Q: What does RPBE//rev-vdW-DF2 give for IrCl(CO) adsorbed on Si-terminated IrSi(011) (axes b < a < c) precovered with 2.5 Cl per nm² (1.57 nm² cell) (remark: the same calculation in rev-vdW-DF2 missed its lab check on clean surfaces; an adsorbed state may be short-lived)?
A: The E_form (ref. Ir(s), CH₄(g), H₂O(g), HCl(g), H₂(g)) is 1.17 eV and the change in adsorbate binding energy from the clean surface (positive = weakened, negative = strengthened) is 0.16 eV.

Q: What does HSE06 ΔSCF on r2SCAN+rVV10 geometries give for an O atom (in C2H6O3P; bonded to P; accepting 2 H bonds from O) of the adsorbed product of the step O-H* + PO(OMe)3 → O-PO(OMe)2* + MeOH on α-cristobalite SiO₂ (101) with silanol number αOH = 4.9 nm⁻² (single silanols) (coverage = 0.61/nm2) (remark: its lab check passed, but had no case like this; the product may have lower forms)?
A: The O 1s BE (vs. E_vac of the adsorbate-free surface, one-point calibration to experiment) is 537.41 eV and the O 1s relative binding energy (substrate line set to zero) is -0.54 eV.

Task: estimate the DFT-HSE06 result for the C_O–Li_Ga pair in β-gallium oxide (C2/m, no. 12) (charge +1, spin 1/2, on the Ga site with 6 O at a mean 2.00 Å and the O site with 4 Ga at a mean 2.01 Å, about Cs symmetry, nucleus: O with 4 Ga at 1.85 to 2.09 Å, 3.87 Å from the atom with the most spin, mean of 2 alike) (remark: this charge is never the stable one).
Answer: a_iso(¹⁷O) -4.39 MHz, anisotropic ¹⁷O hyperfine coupling constant b (A∥ = a + 2b) -0.97 MHz, e²qQ/h for ¹⁷O -2.82 MHz, nuclear quadrupole coupling asymmetry η 0.10, Voronoi spin population of the atom 0.005 electrons and atomic s spin population ρs (PAW sphere) 0.001 electrons

Q: What does DFT-PBEsol give for the step along [01-1] (that of faces tilted towards (111)) on the (211) surface of W (Im-3m) (unreconstructed, one layer high, from the vicinal (322) surface with terraces 9.1 Å wide, mean over the W atoms with 12 neighbours within 3.28 Å)?
A: The atomic shift from the bulk-truncated position perpendicular to the vicinal plane (positive toward the vacuum) is 0.01 Å, the average relative bond-length change Δd/d_bulk is -1.1 % and the εd − EF (occupied states only) is -2.75 eV.

Q: What does HSE06 ΔSCF on r2SCAN geometries give for an O atom (neighbours In at 2.06 Å (which has 6 O), In at 2.06 Å (7 O), In at 2.08 Å (6 O)) in amorphous In-Ga oxide (In:Ga = 2:1) (defect-free, quenched sample 7) (remark: not checked against measurements; a learned potential made the glass)?
A: The ΔEB(O 1s) with respect to the pristine-film O average is -0.57 eV.

Q: What does HSE06 on r2SCAN geometries give for an O atom (neighbours Ga at 1.87 Å (which has 4 O), Zn at 1.99 Å (4 O), Zn at 2.01 Å (3 O), Zn at 2.05 Å (5 O); 3.15 Å from the defect) at an O vacancy holding one H (charge +1; as H on metal; the missing O was bonded to 2 Ga and 1 Zn; nearest metals Ga at 1.7 Å, Zn at 2.0 Å, Ga at 2.9 Å, Zn at 3.1 Å and Ga at 3.4 Å) in amorphous Ga-Zn-O with Ga:Zn = 1:5 (remark: such values missed their lab check; a learned potential made the glass)?
A: The ¹⁷O quadrupolar coupling constant C_Q is 1.77 MHz and the asymmetry parameter of the nuclear quadrupole interaction is 0.08.

Q: What does r2SCAN+rVV10 give for silver (111) surface, bare before adsorption, with 4.6 × 10¹⁴ H atoms/cm² adsorbed (0.86 nm² surface cell) (remark: from a provisional projection)?
A: The initial-state average ICOHP of the back bonds to Ag left unbroken, for surface Ag that gains 1 added H neighbours is -0.62 eV and the back-bond strength as mean ICOHP after modification, intact Ag–Ag bonds of surface Ag bonded to 1 added H is -0.59 eV.

Q: What does DFT-HSE06 give for interstitial H near the interface of SiO2 on relaxed Si0.5Ge0.5(001) (1.0 Å into the amorphous SiO2 from interface 2, bonded to 1 Ge + 1 Si at charge +1, bonded to 1 Si at charge -1, Fermi level at the VBM of Si0.5Ge0.5, against H2 molecules) (remark: one site in one model; not checked against measurements)?
A: The formation energy, charge state +1 is 0.87 eV, the formation energy, charge state 0 is 1.45 eV and the formation energy, charge state -1 is 2.02 eV.

Task: estimate the LAK with a full core hole on r2SCAN geometries result for an O atom (neighbours Zn at 1.95 Å (which has 4 O), Zn at 1.97 Å (4 O), In at 2.17 Å (5 O), In at 2.48 Å (6 O)) in amorphous In-Zn-O with In:Zn = 1:2 (undefected host, quenched structure no. 6, broadening width 1 eV, energies corrected to reproduce the experimental peak in ZnO) (remark: not checked against measurements; a learned potential made the glass).
Answer: O K-edge σ_abs at peak 1 of 2 0.82 Mb and O K-edge absorption cross section at the 2nd of 2 peaks 0.76 Mb

Task: estimate the r2SCAN-D4/SMD//B3LYP-D4 with no outer waters result for the aqueous conversion of [Ba(C6H5O7)(H2O)5]⁻ (distorted dodecahedral, singlet, ligand bound by 1 alcohol OH and 2 carboxyl O, protonated at coordinated alcohol O) to [Ba(C6H5O7)(H2O)6]⁻ (capped square antiprismatic, singlet, ligand bound by 3 carboxyl O, protonated at alcohol O) (balanced by liquid water; ligand, in any protonation state: citrate) (remark: not checked against measurements).
Answer: change in standard Gibbs free energy at 25 °C 27.4 kJ mol⁻¹

Q: What does DFT-r2SCAN give for an O atom (bonded to 1 In, 2 Ga and 1 Zn; 3.92 Å from the defect) at an O vacancy with one H 4.3 Å away (charge -1; as H on metal; the missing O was bonded to 2 In and 2 Zn; the metals nearest to the vacant site are In at 1.7 Å, Zn at 1.9 Å, Zn at 2.0 Å, Zn at 2.6 Å and Zn at 3.3 Å) in amorphous In-Ga-Zn oxide (In:Ga:Zn = 1:1:2) (remark: such values missed their lab check; a learned potential made the glass; it may ionize in a larger cell; metals trap two of the electrons, and in HSE06 such forms are almost never as stable as charge +1; includes a lasting rearrangement of the glass)?
A: The ¹⁷O quadrupolar coupling constant C_Q is 2.86 MHz and the asymmetry parameter of the nuclear quadrupole interaction is 0.40.

Task: estimate the rev-vdW-DF2 result for the reaction MoO2Cl2* → MoOCl2* + O* on Mo(110) precovered with 7.1 CO per nm² (1.12 nm² cell).
Answer: molybdenum-oxygen distance in the activated complex (bond being broken) 2.60 Å, modulus of the imaginary harmonic frequency of the transition structure on a rigid slab 58 cm-1, net QTAIM charge on the adsorbate in the transition state -1.73 e and change in forward activation energy on including zero-point energy -0.01 eV

Task: estimate the r2SCAN on HSE06 geometries result for the Ge_Al–Zr_Al pair in aluminum nitride (charge +1, spin 1/2, about Cs symmetry, nucleus: Ge with 4 N at 1.85 to 1.89 Å, part of the defect, 3.35 Å from the atom with the most spin) (remark: this charge is never the stable one; the isotropic part lacks core polarization).
Answer: ⁷³Ge isotropic HF parameter a -61.3 MHz and ⁷³Ge axial hyperfine parameter b (defined by A∥ = a + 2b) -1.19 MHz

Task: estimate the DFT (LDA) result for a bilayer of α-In2Se3-type Al2Te3 (fourfold side down) sliding from AbBcA BaAcB to AbBcA CbBaC stacking (site letters run upward through the stack, cations lowercase and anions uppercase) (remark: not checked against measurements).
Answer: lattice constant (fixed at the monolayer value) 4.035 Å

Q: What does HSE06+D3(BJ) give for an extra oxygen atom in an interstitial position near the boundary between HfO₂ (amorphous) and MoS₂ (monolayer) (0.2 Å into the monolayer MoS2 from interface 2, bonded to 1 Hf + 1 S at charge 0, bonded to 1 H + 2 Hf at charge -2) (remark: one site in one model; shallow levels aren't counted; the defect moves or rebonds away from this site; its depth differs with its charge)?
A: The charge state of lowest formation energy for EF at the MoS₂ monolayer VBM is 0.00 e and the lowest-energy charge state when the Fermi level is at the conduction band edge of the MoS₂ monolayer is -2 e.

Q: What does r2SCAN on HSE06 geometries give for the Al_Zr–Al_Zr pair in monoclinic zirconia (P2₁/c, no. 14) (charge -1, spin 1/2, about C1 symmetry, nucleus: Zr with 7 O at 2.03 to 2.33 Å, 2.22 Å from the atom with the most spin) (remark: this charge is never the stable one; the isotropic part is numerically unsure by about 3 MHz; the isotropic part lacks core polarization; in a test radical the isotropic part was over 25% off the all-electron value)?
A: The ⁹¹Zr isotropic hyperfine coupling constant is -0.43 MHz.

Q: What does r2SCAN molecular dynamics give for one impact of a neutral 25 eV Ar atom on chlorinated monoclinic HfO₂(1̄11) with 2.3 terminal and 6.9 bridging Cl per nm² (incident along the surface normal, impact point 0.1 Å from the centre of the widest gap among the topmost atoms, path 0.14 Å from O at 0.6 Å below the top and 1.89 Å from Hf at 0.1 Å below the top, substrate at 0 K, depths relative to the highest host atom, positive downward) (remark: one trajectory, not a mean)?
A: The depth z of the projectile 39.9 fs into the simulation is -0.95 Å, the depth z of the projectile 41.8 fs into the simulation is -0.83 Å, the depth z of the projectile 86.1 fs into the simulation is -0.45 Å, the depth z of the projectile 158.7 fs into the simulation is -2.22 Å, the depth z of the projectile 221.7 fs into the simulation is -4.17 Å and the depth z of the projectile 263.7 fs into the simulation is -5.54 Å.

Task: estimate the r2SCAN + T-matrix result for the Zr_C defect in 4H-silicon carbide (4H structure, zirconium off-center at the quasicubic carbon site, in the +2 charge state) (remark: not checked against measurements; the defect's scattering is probably a little low; a charged defect's resonance can depend on the cell's size).
Answer: lowest resonance frequency of phonon scattering from scattering phase shifts, sharp and broad resonances alike 2.8 THz

Task: estimate the RPBE result for Zr diffusion along the coincidence interface of Cu(111) with Al-terminated α-Al2O3(0001) (matched at 13:4 surface cells, rotated by 13.9°, Al2O3 strained by -4.2% and -4.2%) (remark: the same calculation in r2SCAN missed its lab check; an idealized interface; metastable, as the host can rebuild around the defect; the cell's two interfaces act on each other across the thin layer).
Answer: ΔE for moving the solute from its most stable bulk Cu site to the segregation site (negative = downhill) -2.46 eV

Task: estimate the PBEsol on HSE06 geometries result for the Sn_P defect in gallium phosphide (charge 0, spin 1/2, about C1 symmetry, nucleus: P with 4 Ga at 2.36 to 2.38 Å, 3.82 Å from the atom with the most spin).
Answer: Voronoi spin population of the atom 0.052 electrons

Q: What does optB88-vdW on rev-vdW-DF2 geometries give for an ordered monolayer of the carboxylic acid C8H8O2 (R-COOH → RCOO* + ½ H2, R = benzyl) on unmodified TiN (100) surface (areal density 3.74 nm⁻², 1-molecule supercell) (remark: this kind of calculation missed its lab check; such changes were mostly too negative; noisy by about 0.05 eV)?
A: The work function shift ΔΦ on coating is 0.43 eV.

Q: What does DFT-HSE06 give for the Al_Zr–Al_Zr pair in ordered Hf₀.₅Zr₀.₅O₂ (Pc, no. 7) (polar orthorhombic phase, Hf and Zr in alternate (001) planes, charge -1, spin 1/2, about C1 symmetry, nucleus: Zr with 7 O at 2.04 to 2.32 Å, 3.55 Å from the atom with the most spin) (remark: this charge is never the stable one; the isotropic part is numerically unsure by about 3 MHz; the isotropic part lacks core polarization)?
A: The A(⁹¹Zr) principal value (smallest in magnitude) is 3.14 MHz, the intermediate-magnitude principal value of the ⁹¹Zr hyperfine tensor is 4.44 MHz and the zirconium-91 principal hyperfine coupling (largest in magnitude) is 4.86 MHz.

Q: What does DD-RSH-CAM give for the Au_Al defect in cubic ordered Ga₀.₇₅Al₀.₂₅P (P4̄3m, no. 215) (alloy with an ordered atomic arrangement)?
A: The d_min(Au–P), q = -2 is 2.41 Å and the Au dopant offset from the lattice site at q = -2 is 0.01 Å.

Task: estimate the ωB97M-V/SMD//B3LYP-D4 result for the wet-etch step in which aqueous OH⁻ breaks the Zr-O bond of the ZrO₂ cluster model Zr(OH)₃-OZr(OH)₃ (microsolvated by 4 additional H2O, c(etchant) = 1 mol/L, bond hydrolysis) (remark: this method missed its lab check; includes the metal's uptake of water; the metal may hold too few waters; forms with a further bridge, which can be much lower, were left out).
Answer: electronic energy ΔE of the prereaction complex referenced to the free reactants -206.8 kJ mol⁻¹, Eel(TS) − ΣE_el(isolated reactants) for Zr–O cleavage -157.8 kJ mol⁻¹ and relative electronic energy of the product complex (separated reactants set to zero) -180.6 kJ mol⁻¹